According to r²SCAN, cobalt aluminide (Pm-3m) (pulled along [111] under a steady isostatic pressure of 8 GPa, otherwise free to deform, stress and strain zeroed after pressurization) (remark: run without spin, though a magnetic state lies lower at the highest stress) has a lateral strain normal to both the tensile axis and [1-10] at 1% elongation of -0.2 %, a lateral strain normal to both the tensile axis and [1-10] at 2.5% elongation of -0.5 %, a lateral strain normal to both the tensile axis and [1-10] at 5% elongation of -0.9 %, a lateral strain normal to both the tensile axis and [1-10] at 7.5% elongation of -1.4 %, a lateral strain normal to both the tensile axis and [1-10] at 10% elongation of -1.9 % and a lateral strain normal to both the tensile axis and [1-10] at 12.5% elongation of -2.4 %.

At the r²SCAN-D4//ωB97X-D3(BJ) level, the protonolysis reaction Al(CH3)Cl2(g) + HCl(g) → AlCl3(g) + CH4(g) shows a molar reaction enthalpy Δ_rH at T = 298 K of -143.1 kJ mol⁻¹.

At the DLPNO-CCSD(T)/CBS//B3LYP-D4 plus ωB97M-V/SMD solvation with no outer waters and a literature proton hydration energy level, the aqueous equilibrium [Ge(C2O4)2(H2O)2] ⇌ [Ge(C2O4)2(OH)(H2O)]⁻ + H⁺ (ligand, in any protonation state: oxalate) (remark: the same calculation in ωB97M-V/SMD missed its lab check; the method's mean absolute error on like measurements is 4.4 log units) shows an ionisation constant pKa at 25 °C of -7.5.

According to optB88-vdW on rev-vdW-DF2 geometries, an ordered monolayer of the carboxylic acid C9H18O2 (R-COOH → RCOO* + H*, R = octyl, H* on a surface anion) on clean GaN(10-10) surface (packing density 4.06 molecules/nm², 2 per supercell) (remark: this kind of calculation missed its lab check; such changes were mostly too negative) has a change in work function after coating, taken as the vacuum-level step with band bending neglected of -0.87 eV.

According to DD-RSH-CAM, interstitial palladium in macedonite (lead titanate) (remark: a lower state may be missing; less sure for a partly filled d or f shell; a charge may not be stable; this method missed its lab check) has a transition level ε(3+/2+) measured from the VBM of 0.25 eV and a transition level ε(3+/2+) measured down from the CBM of 3.61 eV.

According to r²SCAN+rVV10, polar orthorhombic (Pca21) HfO2 with Al on 6.25% of the cation sites and Nb on 6.25% of the cation sites (in-plane cell vectors of the polar phase's (001) plane scaled by -2% biaxial strain, own orientation of lowest energy, one special quasi-random Hf28Al2Nb2O64 cell) (remark: not checked against measurements) has a computed E_gap (counting any defect levels) of 3.59 eV.

According to r²SCAN, an O atom (bonded to 2 Ga and 1 Zn; 3.30 Å from the defect) at an O vacancy (charge 0; the missing O was bonded to 2 Ga and 2 Zn; nearest metals Zn at 2.1 Å, Ga at 2.2 Å, Ga at 2.2 Å, Zn at 2.3 Å and Ga at 3.5 Å) in amorphous Ga-Zn-O with Ga:Zn = 2:1 (remark: such values missed their lab check; a learned potential made the glass) has an oxygen-17 quadrupolar coupling C_Q of 4.68 MHz and an EFG asymmetry parameter η of 0.21.

According to optB88-vdW//rev-vdW-DF2, CH3O adsorbed on Rh(211) precovered with 1.7 (Cp) per nm² (1.78 nm² cell) (remark: the same calculation in rev-vdW-DF2 missed its lab check on clean surfaces; the search may have missed a lower arrangement of the layer) has a formation energy w.r.t. CH4(g) + H2O(g) + H2(g) of 0.35 eV.

According to r²SCAN on HSE06 geometries, interstitial copper neighboring magnesium replacing aluminum in alpha-alumina (R-3c) (charge +1, spin 1/2, about C1 symmetry, nucleus: O with 4 Al at 1.93 to 2.07 Å and 1 Cu at 1.95 Å, 1.95 Å from the atom with the most spin) has an eQV_zz/h at the ¹⁷O nucleus of 2.44 MHz and a net spin within the atom's Voronoi cell of 0.091 electrons.

According to r²SCAN on HSE06 geometries, magnesium replacing indium neighboring aluminum replacing indium in bixbyite indium oxide (Ia-3) (charge 0, spin 1/2, on the In site with 6 O at a mean 2.18 Å and the In site with 6 O at a mean 2.19 Å, about C1 symmetry, nucleus: O with 1 Al at 1.93 Å, 2 In at 2.25 to 2.26 Å and 1 Mg at 2.28 Å, 2.54 Å from the atom with the most spin) (remark: a lower, rearranged state exists) has an eQV_zz/h at the ¹⁷O nucleus of -3.94 MHz and a net spin within the atom's Voronoi cell of 0.175 electrons.

According to ωB97M-V/SMD//B3LYP-D4, the aqueous-phase reaction Si(OH)3-Si(SiH3)(GeH3)2 + OH⁻ (Si–Si cleavage, SiGe cluster model) (1 M etchant, 3 more waters treated explicitly, associative channel) (remark: this method missed its lab check) has a gas-phase electronic energy term in the Gibbs free energy barrier ΔG‡ at 25 °C of 61.5 kJ mol⁻¹, an implicit solvation term in ΔG‡ (25 °C) of -6.5 kJ mol⁻¹, a ZPE contribution to ΔG‡ at 25 °C of -3.1 kJ mol⁻¹, a thermal enthalpy correction to ΔG‡ (excluding ZPE) at 25 °C of -1.3 kJ mol⁻¹ and a contribution of the entropy of activation to ΔG‡ at 25 °C (−TΔS‡) of 2.4 kJ mol⁻¹.

At the r²SCAN molecular dynamics level, one impact of a neutral 5 eV Cl atom on NH2/NH-terminated amorphous Si3N4 after structural rearrangement (impacting along the normal, with in-plane distances of 1.12 Å from N (4.2 Å below the surface top) and 0.41 Å from Si (5.2 Å below the surface top), at 0 K) (remark: not checked against measurements; an atom too slow to escape was removed all the same; one trajectory, not a mean; a learned potential made the glass) shows a substrate broken-bond count (final state) of 0.00.